{"formula": "Pt₂STe₃", "sg": "#12", "case": "atomically thin sheet, 1-layer slab", "xc": "r²SCAN+D3(BJ)", "electron affinity [eV]": 4.33}
{"formula": "Hf₂CN₄ (101̄1) surface", "sg": "#164", "case": "8.5 Å thick film", "xc": "rMS-RPBEl", "electron affinity [eV]": 2.38}
{"formula": "YAsS₄", "sg": "#2", "case": "atomically thin sheet, 2-layer stack", "xc": "HSE06+D3", "electron affinity [eV]": 4.60}
{"formula": "Sb₆Se₄Te₅", "sg": "#12", "case": "atomically thin sheet, 2-layer stack", "xc": "HSE06+D3(BJ)", "electron affinity [eV]": 4.56}
{"formula": "FrAsH", "sg": "C2/m", "case": "(010) surface, 8.6 Å film", "xc": "r2SCAN meta-GGA", "electron affinity [eV]": 2.39}
{"formula": "Ge8Se3STe4", "case": "sheet", "xc": "HSE12", "remark": "doubtful", "electron affinity [eV]": 3.33}
{"formula": "Ag₂SnTe₃ (1 0 0) surface", "sg": "#36", "case": "20.2 Å thick film", "xc": "DFT (PBEsol)", "electron affinity [eV]": 4.42}
{"formula": "InMnF₃ (1 0 0) surface", "sg": "#12", "case": "10.8 Å thick film", "xc": "r2SCAN meta-GGA", "remark": "not the ground state", "electron affinity [eV]": 2.56}
{"formula": "SnS (1 1 0) surface", "sg": "#87", "case": "11.8 Å thick film", "xc": "HISS", "electron affinity [eV]": 3.81, "experiment": "SnS (Pnma): electron affinity = 3.65 eV (single crystal, 300 K, XPS and IPES)"}
{"formula": "CuHgSI", "sg": "Pna21", "case": "(010) surface, 8.3 Å film", "xc": "DFT-LDA", "electron affinity [eV]": 4.43}
{"formula": "CdSbO₂Cl (1 1 0) surface", "sg": "#11", "case": "6.6 Å thick film", "xc": "r2SCAN meta-GGA", "electron affinity [eV]": 3.57}
{"formula": "Sr2LuBiO6", "sg": "P21/c", "case": "(010) surface, 5.9 Å film", "xc": "r²SCAN+D4", "electron affinity [eV]": 3.61}
{"formula": "PtS₂ (0 0 1) surface", "sg": "#227", "case": "10.0 Å thick film", "xc": "r2SCAN meta-GGA", "electron affinity [eV]": 5.32}
{"formula": "SrB2C2", "sg": "P4/mbm", "case": "(100) surface, 10.8 Å film", "xc": "r²SCAN+D3(BJ)-ATM+SOC", "electron affinity [eV]": 3.72}
{"formula": "CuIrS₂ (1 0 0) surface", "sg": "#12", "case": "5.8 Å thick film", "xc": "DFT-LDA", "remark": "doubtful: the cells may differ in a second way, such as a distortion that only some of them made, so their differences needn't come from the stated change", "electron affinity [eV]": 3.93}
{"formula": "In5GaTeSe5", "sg": "Cm", "case": "sheet, 2 layers", "xc": "DFT-LDA", "remark": "doubtful", "electron affinity [eV]": 4.74}
{"formula": "CsNa₅Bi₂ (112̄0) surface", "sg": "#156", "case": "10.9 Å thick film", "xc": "DFT (PBEsol)", "electron affinity [eV]": 2.97}
{"formula": "Ga₂S₃", "case": "Co substituting for Ga (6-fold site) in a sheet, on 1 of 16 sublattice sites", "xc": "r²SCAN+rVV10", "remark": "doubtful", "electron affinity [eV]": 4.97}
{"formula": "2H-BaNiO₃ (112̄0) surface", "sg": "#194", "case": "8.4 Å thick film", "xc": "vdW-DF2", "electron affinity [eV]": 4.59}
{"formula": "BaZrO₃ (112̄0) surface", "sg": "#167", "case": "8.9 Å thick film", "xc": "DFT (PBEsol)", "electron affinity [eV]": 2.30}
{"formula": "Cs₂LaAgI₆ (101̄0) surface", "sg": "#164", "case": "7.2 Å thick film", "xc": "r2SCAN meta-GGA", "electron affinity [eV]": 2.21}
{"formula": "KNaCd₂Sb₂ (112̄0) surface", "sg": "#164", "case": "4.8 Å thick film", "xc": "DFT (PBEsol)", "electron affinity [eV]": 2.90}
{"formula": "SrCF", "sg": "C2/m", "case": "(010) surface, 8.1 Å film", "xc": "r²SCAN+rVV10", "electron affinity [eV]": 1.18}
{"formula": "Sr₂YSbO₆ (0 1 0) surface", "sg": "#14", "case": "8.8 Å thick film", "xc": "r²SCAN+SOC", "electron affinity [eV]": 2.99}
{"formula": "YTlSeTe (112̄0) surface", "sg": "#187", "case": "10.5 Å thick film", "xc": "DFT (PBEsol)", "electron affinity [eV]": 3.17}
{"formula": "LiAuS₂ (0 1 0) surface", "sg": "#12", "case": "12.4 Å thick film", "xc": "HSEsol", "electron affinity [eV]": 4.11}
{"formula": "Ge₅Si (101̄1) surface", "sg": "#189", "case": "H-terminated 8.8 Å slab", "xc": "DFT (PBEsol)", "electron affinity [eV]": 3.34}
{"formula": "MgCN₂ (112̄0) surface", "sg": "#166", "case": "9.8 Å thick film", "xc": "DFT (PBEsol)", "electron affinity [eV]": 1.85}
{"formula": "CuAsF5", "sg": "C2/c", "case": "sheet, 1 layer", "xc": "r²SCAN+D3(BJ)", "remark": "not the ground state", "electron affinity [eV]": 6.88}
{"formula": "PbMn₂Br₆", "sg": "#12", "case": "atomically thin sheet, 1-layer slab", "xc": "HISS", "electron affinity [eV]": 3.32}
{"formula": "NaMoO3F", "sg": "P21/m", "case": "(010) surface, 3.7 Å film", "xc": "DFT (PBEsol)", "electron affinity [eV]": 4.24}
{"formula": "In4NP3", "sg": "P3m1", "case": "(11-20) surface, 6.0 Å film", "xc": "HSE06 hybrid DFT", "electron affinity [eV]": 4.11}